Computed values

Sb substituting for Si at the coincidence interface of Si-terminated NiSi2(111) with Ta-terminated WC-type TaN(0001), one solute atom per 0.88 nm², matched at 7:12 surface cells, rotated by 10.9°, TaN strained by -1% and -1% by r2SCAN (remark: not checked against measurements; an idealized interface, with no sites tried inside the TaN; the host has moments that may be an artifact; the conductor would break within itself first) → E_seg^FS, substitutional solute from bulk NiSi₂ to the NiSi₂ fracture surface (negative = bound) -2.53 eV